Simulation summary

Formula & Space group & Theory & Result \\
\hline
TiCo$_3$H & Pm-3m, No. 221 & r2SCAN meta-GGA & spontaneous magnetization 0.45 T; electron spin polarisation at ε$_F$ -90 % \\
Cu(C$_2$SO$_4$F$_3$)$_2$·4H$_2$O & P-1, No. 2 & r²SCAN+U+rVV10 & spontaneous magnetization 0.034 T \\
AlCrF$_5$ & Immm, No. 71 & r²SCAN+U & spontaneous magnetization 0.56 T \\
VW$_2$Se$_2$S$_4$ & P3m1, No. 156 & r²SCAN+rVV10 & spontaneous magnetization 0.067 T \\
InCrVF$_6$ & P312, No. 149 & r²SCAN+U & spontaneous magnetization 0.47 T \\
FePt$_2$Ag & R-3m, No. 166 & r2SCAN meta-GGA & spontaneous magnetization 0.73 T; electron spin polarisation at ε$_F$ -39 % \\
Tl$_3$CrNp$_2$Te$_6$ & C2/m, No. 12 & r²SCAN+rVV10 & spontaneous magnetization 0.32 T; electron spin polarisation at ε$_F$ 96 % \\
Mn2FeCo & F-43m & r2SCAN meta-GGA & spontaneous magnetization 1.00 T; electron spin polarisation at ε$_F$ -26 % \\
Hg3MoF6 & C2/m & r²SCAN+U+rVV10 & spontaneous magnetization 0.071 T; electron spin polarisation at ε$_F$ 7 % \\
Sc$_6$MnAs$_2$ & P-62m, No. 189 & r2SCAN meta-GGA & spontaneous magnetization 0.095 T; electron spin polarisation at ε$_F$ 41 % \\
C18H20CuN6O8 & P-1 & r²SCAN+rVV10 & spontaneous magnetization 0.025 T \\
Ti$_2$VIr$_2$CuAl$_2$ & P-4m2, No. 115 & r2SCAN meta-GGA & spontaneous magnetization 0.22 T; electron spin polarisation at ε$_F$ 28 % \\